Formula	Symmetry	System	Functional	Result	measured
ordered Ir3Si0.5Ge0.5	No. 121	+1.5% uniaxial strain along [001]	HSE06	wavenumber of the lowest-lying optical phonon at the Brillouin zone centre (negative if imaginary) 67.93 cm⁻¹	-
wurtzite gallium nitride	No. 186	+3% biaxial strain in the (10-10) plane	PBEsol	wavenumber of the lowest-lying optical phonon at the Brillouin zone centre (negative if imaginary) 135.4 cm⁻¹; average ε∞ 6.226; static refractive index n(0) averaged over directions 2.495	unstrained GaN (P63mc): electronic permittivity = 5.35; unstrained GaN (wurtzite, P63mc): refractive index = 2.3 (infrared)